We ran rev-vdW-DF2 on the reaction MoO2Br2* + B* → MoO2Br* + BBr* on Mo(110) precovered with 23.2 B per nm² (1.12 nm² cell) (remark: this method missed its lab check on clean surfaces' barriers; a ligand has nearly left the adsorbed molecule) and found that its barrier height from the separately adsorbed reactants is 0.78 eV. We ran RPBE//rev-vdW-DF2 on the reaction Si3H8* → SiH3SiH2* + SiH3* on Si-terminated tetragonal MoSi2(112) precovered with 2.4 (CH3)3CN per nm² (1.65 nm² cell) (remark: the barrier may be too high, as the path starts above the reactants' lowest state; the layer rearranges into a higher form than its reference, and a lower one may exist; only an estimate, as no saddle converged; the clean surface's cell may differ in width) and found that its transition-state destabilization relative to the clean surface, both energies referenced to the gas (positive = less stable) is 1.47 eV. We ran HSE06 on Al on Hf's site next to Ta on Hf's site in monoclinic HfO2 (P21/c) (in its lowest form at each charge) (remark: not checked against measurements) and found that its hydrostatic strain-induced shift in formation energy for charge state q = 0 at ΔV/V = -1.5% is -161 meV, its hydrostatic strain-induced shift in formation energy for charge state q = 0 at ΔV/V = +1.5% is 163 meV, its change in defect formation energy at -2% biaxial strain in the (001) plane for charge state 0 is -556 meV, its change in defect formation energy at +2% biaxial strain in the (001) plane for charge state 0 is 429 meV, its ΔE_f (q = 0) at -1% strain under uniaxial stress along [100] is -58 meV and its ΔE_f (q = 0) at +1% strain under uniaxial stress along [100] is 62 meV. We ran harmonic transition-state theory on RPBE//rev-vdW-DF2 on the reaction Al(CH3)3* → Al(CH3)2* + CH3* on Al/Rh-terminated RhAl(110) precovered with 15.8 Rh per nm² (1.01 nm² cell) (remark: a bond is so stretched that an adsorbate may be little more than its pieces; an adsorbed state may be short-lived; it may split as it lands; only an estimate, as no saddle converged; further bonds break past the saddle) and found that its log10 k_fwd (s⁻¹) at 200 °C is 12.1, its log10 k_fwd (s⁻¹) at 300 °C is 12.2 and its log10 k_fwd (s⁻¹) at 400 °C is 12.3. When GaAs (space group F-43m) doped with Tl to 1.4×10²¹ cm⁻³ (6.25% substitution of Ga) (periodic dopants in charge state q = 0, undoped lattice parameters from r2SCAN, w/o SOC) is calculated with TASK on r²SCAN geometries (remark: the same calculation in HSE06 missed its lab check), the calculated doped-minus-undoped band gap difference using the host-like band edges is -0.107 eV. We ran r2SCAN on antipolar orthorhombic (Pbca) ZrO2 with Al on 3.12% of the cation sites and H on 1.56% of the anion sites (stress-free, one quasi-random Zr31AlO63H cell) (remark: not checked against measurements) and found that its calculated band-gap energy (counting any defect levels) is 4.2 eV. We ran r²SCAN on r²SCAN+rVV10 geometries on a substrate-free ZrO2 film with a thickness of 8 cation layers, cut parallel to the (011) plane of the polar Pca21 crystal (polar axis c, with 4 H2O taken up on each face per 38 Å² cell) (remark: the same calculation in r2SCAN+rVV10 missed its lab check; includes the effect of the field from its faces' net charge; the bare film is only metastable) and found that its energy of adsorption on the initially bare film, per H2O (negative when energetically favoured) is -1.198 eV. We ran r²SCAN ΔSCF on r²SCAN+rVV10 geometries on a Ti atom (in C9H21O3Ti; bonded to 3 O, and to 2 O of the surface) of the adsorbed product of the step O-H* + Ti(OiPr)4 → O-Ti(OiPr)3* + iPrOH on hydroxylated wurtzite ZnO(0001) surface with 5.6 OH per nm² in bridge sites (coverage 0.92 per nm²) (remark: not checked against measurements; the slab has an unscreened polarization field; the product may have lower forms; less sure for a transition metal in a compound) and found that its core-level Ti 2p3/2 binding-energy shift (relative to Ti bonded to 4 O in gaseous Ti(OiPr)4) is -2.75 eV, its initial-state part of the Ti 2p3/2 shift (relative to Ti bonded to 4 O in gaseous Ti(OiPr)4) is -1.69 eV and its final-state (screening) part of the Ti 2p3/2 shift (relative to Ti bonded to 4 O in gaseous Ti(OiPr)4) is -1.06 eV. We ran r²SCAN on HSE06 geometries on a Zn interstitial (Zn_{i}) in zinc blende SiGe (an ordered alloy, charge +1, spin 1/2, about Td symmetry) and found that its total spin-up minus spin-down population of the Ge atoms is 0.32 electrons, its total spin-up minus spin-down population of the Si atoms is 0.47 electrons and its total spin-up minus spin-down population of the Zn atoms is 0.21 electrons. We ran HSE06 on r²SCAN+rVV10 geometries on a bilayer of GaSe-type Ga2SSe (S-Ga-Ga-Se from the bottom) on HfS2 in AbC BccB stacking (sites lettered from the bottom, anions in capitals, strained to a common lattice) (remark: not checked against measurements) and found that its valence band maximum with respect to the top-side vacuum level, at 0.17 of the Γ→K distance is -6.390 eV, its contribution of layer 1 from the bottom to the valence band maximum is 10 %, its contribution of layer 2 from the bottom to the valence band maximum is 90 %, its vacuum-aligned CBM at M (top-side vacuum reference) is -4.708 eV, its share of the CBM partial charge density in layer 1 from the bottom is 100 % and its share of the CBM partial charge density in layer 2 from the bottom is 0.00 %. When the reaction Rh(Me-amd)(CO)2* → Rh(CH3NC(CH3)NCH2)(CO)2* + H* on Rh(111) precovered with 23.5 B per nm² (1.57 nm² cell, Me-amd: N,N'-dimethylacetamidinate) is calculated with harmonic transition-state theory on r²SCAN+rVV10//rev-vdW-DF2 (remark: the same calculation in rev-vdW-DF2 missed its lab check on clean surfaces' barriers; the surface itself rearranges; an adsorbed state may be short-lived; the layer has a lower arrangement that the search missed; the search may have missed a lower arrangement of the layer; the slab's lower magnetic state isn't used), the log10 k_fwd (s⁻¹) at 200 °C is 9.4, the log10 k_fwd (s⁻¹) at 300 °C is 10.0 and the log10 k_fwd (s⁻¹) at 400 °C is 10.4. When a Cr interstitial neighboring substitutional Au (Cr_{i}–Au_{Si}) in silicon (Si) (charge -1, spin 2, about Cs symmetry, nucleus: Si with 4 Si at 2.32 to 2.36 Å, 4.83 Å from the atom with the most spin) is calculated with HSE06 (remark: sensitive to the k-mesh; the isotropic part lacks core polarization), the isotropic HFCC of ²⁹Si is -13.7 MHz and the anisotropic ²⁹Si hyperfine constant b (A∥ = a + 2b) is -0.74 MHz. We ran r2SCAN on Ir on C's site in Mo2C (Pbcn) and found that its Bader charge on Ir is -1.25 e, its Ir magnetic moment is 0 Bohr magnetons, its relaxation volume is 14.9 Å^3 and its closest Ir-Mo contact is 2.30 angstrom. When a near-interface C dangling-bond defect (three Si neighbors) in the polar-face SiO2/4H-SiC stack after substitution of Al for the undercoordinated atom (0.9 Å into the 4H-SiC from interface 2, the C face, (000-1), of 4H-SiC against SiO2) is calculated with HISS (remark: one site in one model; one charge is only metastable; its depth differs with its charge; the same calculation in HSE06 missed its lab check), the -1/-2 CTL referenced to the 4H-SiC VBM is 4.03 eV. We ran rev-vdW-DF2//r²SCAN+rVV10 on the reaction CoCl2(CO)* + CO(g) → CoCl2(CO)2* at a top Co atom (originally bonded to 5 O) on bare CoO(100) surface (1.42 nm² cell) (remark: not checked against measurements; a state is an ion pair, not a neutral adsorbed molecule; a state may be metastable; another spin state is close in energy; its electronic state is in doubt) and found that its energy change on ligand uptake is -1.16 eV. When Mg substituting for Cu at the coincidence interface of Al-terminated θ-CuAl2(001) with two sheets of graphene (one solute atom per 1.08 nm², matched at 3:20 surface cells, rotated by 15°, graphene strained by 3.5% and -0.4%) is calculated with r²SCAN+rVV10 (remark: the same calculation in r2SCAN missed its lab check; an idealized interface, with no sites tried inside the graphene; a lower, rearranged form isn't counted; may depend strongly on the coverage; a lower, rearranged form on a fracture surface isn't counted), the segregation-induced change in the ideal work of separation per solute atom left on the graphene side (Rice-Wang, negative = embrittling) is 1.48 eV and the ΔW_sep/A with the solute on the graphene cleavage surface is 0.22 J/m2.